First-principles data

* bare Ir(111), reaction Ru(tmm)(CO)3 → Ru(tmm)(CO)2* + CO* (Ru(tmm)(CO)3 = tricarbonyl(trimethylenemethane)ruthenium), 1.02 nm² cell: optB88-vdW//r2SCAN+rVV10 (remark: r2SCAN+rVV10 missed its lab check on barriers) transition-state energy (relative to the separated reactants) -2.46 eV
* fcc Au(111) / bcc Mo(110) junction, stacking listed from the bottom, 14:15 coincidence supercell, up to 1% strain, close-packed rows aligned: PBEsol+SOC + Landauer transport (remark: the same calculation in r2SCAN missed its lab check; an idealized interface) specific resistance 1.79 fΩ m², mean electron reflection probability (incident from the lower Au) 57.8 %, mean electron reflection probability (incident from the upper Mo) 70.0 %, Landauer conductance per area 0.3566 ×10¹⁵ S/m²
* alpha-quartz silica, Sc replacing Si (ScSi), net spin moment: 2 μB for charge +1, 1 μB for charge 0, metastable defect configuration for charge +1: HISS (remark: the same atoms are lower as another defect; the carrier changes its orbital on the way; such barriers missed their lab check, and real ones can be far lower) Marcus capture barrier (hole capture at charge 0) 0.04 eV
* amorphous In-Ga-Zn oxide (In:Ga:Zn = 4:1:1), O atom (neighbours In at 2.12 Å (which has 5 O), In at 2.20 Å (5 O), In at 2.20 Å (6 O), In at 2.22 Å (6 O); 3.11 Å from the defect) at an O vacancy (charge +1; the missing O was bonded to 4 In; nearest metals In at 2.2 Å, In at 2.3 Å, In at 2.5 Å, In at 2.7 Å and Ga at 3.3 Å): r2SCAN (remark: a learned potential made the glass; it may ionize in a larger cell; this form is never the stable one in HSE06) net s spin on the atom (in its PAW sphere) 0.008 electrons, net p spin on the atom (in its PAW sphere) 0.048 electrons
* β-silicon nitride (P63/m), Fe interstitial defect (Fe_i), defect charge -2, total spin 1, approximate point group Cs: r2SCAN on HSE06 geometries net spin on all the Fe atoms 2.26 electrons, net spin on all the N atoms -0.01 electrons, net spin on all the Si atoms -0.25 electrons
* wurtzite Zn0.67Mg0.33O with Al on 12.5% of the cation sites and compensating vacancies on 6.25% of the cation sites, stress-free, one quasi-random Zn23Mg16Al6O48 cell: PBEsol (remark: the same calculation in r2SCAN+rVV10 missed its lab check) optical permittivity perpendicular to c 3.70, optical permittivity along c 3.80
* substrate-free HfO2 film 3 cation layers thick, cut parallel to the (110) plane of the monoclinic P21/c crystal, before adsorption: LDA on r2SCAN+rVV10 geometries (remark: not checked against measurements; it may have no barrier to the lower form; only metastable) surface energy (mean of both faces) 2.1 J/m², energy relative to the bulk monoclinic (P21/c) phase 1660.3 meV per cation, magnitude of the difference between its faces' vacuum levels 0.09 eV
* bare W(110) surface, (diisopropylamino)silane adsorbed on a full inhibitor layer of (dimethylamino)trimethylsilane (bound by SiMe3(NMe2) → SiC5H14N* + ½ H2; 2.0 per nm²), 1.48 nm² supercell, gas pressure 10 Pa: transition-state theory on rev-vdW-DF2//r2SCAN+rVV10 (remark: not checked against measurements; the inhibitors move aside, over an unknown barrier; with estimated vibrations) log10 of the equilibrium fractional coverage by the intact molecule, ignoring reactions (250 °C) -5.8
* w-Al0.75Sc0.25N with 12.5% Ge and 4.17% compensating vacancies on the cation sublattice, fully relaxed, single Al28Sc12Ge6N48 SQS, single domain: HSE06 (remark: not checked against measurements) piezoelectric constant e33 2.23 C/m², piezoelectric constant e31 -0.46 C/m², piezoelectric constant e15 -0.26 C/m², piezoelectric constant e31,f of a clamped film -1.47 C/m²
* the aqueous equilibrium [Sn(OH)6]²⁻ + C3H4O4 ⇌ [Sn(C3H2O4)(OH)4]²⁻ + 2 H2O, ligand, in any protonation state: malonate: ωB97M-V/SMD//B3LYP-D4 with no outer waters (remark: not checked against measurements, and ωB97M-V/SMD's mean absolute error on binding constants is 8.1 log units) log10 of the equilibrium constant at 25 °C 16.8, standard Gibbs energy of reaction at 25 °C -96.0 kJ/mol
* aqueous reaction HF + C3H12O2Si3 (SMILES O[Si]1(O)C[SiH2]C[SiH2]C1) → SiF(OH)2(CH2SiH2CH2SiH2CH3), solutes in molecular (undissociated) form, 1 M in pure water, implicit solvation only: DLPNO-CCSD(T)/CBS//B3LYP-D4 plus ωB97M-V/SMD solvation (remark: checked against only a few measurements; the continuum hydrates HF too weakly) Gibbs energy of reaction at 25 °C -107.8 kJ/mol
* unimolecular gas-phase decomposition of GaH(OH) to GaH + OH: B2GP-PLYP-D3(BJ)//ωB97X-D3(BJ) (remark: not checked against measurements) bond dissociation energy at 0 K 2.97 eV
* free-standing 1T-SnS2 monolayer with Sn at the S site: r2SCAN+rVV10 (remark: the same atoms are lower as another defect; such values missed their lab check) transition level above valence band (+2/+1) 0.38 eV, transition level below conduction band (+2/+1) 1.58 eV, transition level relative to the vacuum level (+2/+1) -6.74 eV, transition level above valence band (+1/0) 1.04 eV, transition level below conduction band (+1/0) 0.92 eV, transition level relative to the vacuum level (+1/0) -6.08 eV
* Fd-3m Si_(1−x)Sb_x with x = 0.463% (2.3×10²⁰ substitutional Sb atoms per cm³), periodic neutral impurities, r2SCAN lattice of the undoped host, spin-orbit coupling neglected: LAK on r2SCAN geometries (remark: not checked against measurements) number of free electrons per dopant 1
* the gas-phase dissociation CoF(NH2)⁻ → CoF + NH2⁻: ωB97M-V//ωB97X-D3(BJ) (remark: not checked against measurements; a ground state's spin is unsure; spin-contaminated) dissociation energy at 0 K 4.24 eV
* Pd5MgP (P4/mmm), (001) single crystal, transport along [100], fully diffuse surface scattering (p = 0): r2SCAN + a Boltzmann size-effect model (remark: not checked against measurements; its bulk resistivity comes from a calculation that missed its lab check) square-wire resistivity at 295 K (5 nm wide) 44.5 μΩ cm, square-wire resistivity at 295 K (10 nm wide) 28.7 μΩ cm, square-wire resistivity at 295 K (20 nm wide) 20.5 μΩ cm